First-principles data

According to r2SCAN, Y on Hf's site in HfO2 (Pca21) (net spin 2 μB at charge +1 and 1 μB at charge 0) (remark: the same atoms are lower as another defect; one charge would lose its carrier to a band; such values missed their lab check) has an effective phonon frequency ħΩ for charge state +1 in the +1/0 configuration coordinate diagram of 20 meV, a reorganisation energy λ for q = 0, starting at the q = +1 equilibrium geometry of 0.78 eV, a dimensionless Huang–Rhys coupling constant S for the defect relaxing in charge state 0 from its charge +1 geometry of 20, an effective phonon frequency ħΩ for charge state 0 in the +1/0 configuration coordinate diagram of 29 meV and a PL FWHM (0 K, electron capture, initial charge +1) of 0.42 eV.
At the transition-state theory on r2SCAN+rVV10 level, one CH4 molecule in BPSG oxide with atomic ratios B/Si = 3/14 and P/Si = 2/14 (simulation cell Si28B6P4O75) (at the bottleneck of one simulation cell, in a ring of 7 Si, 1 B, 3 P and 11 O atoms, centered 2.22 Å from the nearest atom of the unperturbed glass, shortest contact H–O 2.15 Å) (remark: not checked against measurements; the glass is a bond-switching model; uncertain by an order of magnitude or more; a real film may be far more permeable) shows a log10 permeability coefficient (mol m⁻¹ s⁻¹ Pa⁻¹) for that cell at 25 °C, dilute gas of -31.6, a log10 permeability coefficient (mol m⁻¹ s⁻¹ Pa⁻¹) for that cell at 200 °C, dilute gas of -25.4, a log10 permeability coefficient (mol m⁻¹ s⁻¹ Pa⁻¹) for that cell at 400 °C, dilute gas of -22.2 and a log10 permeability coefficient (mol m⁻¹ s⁻¹ Pa⁻¹) for that cell at 900 °C, dilute gas of -18.8.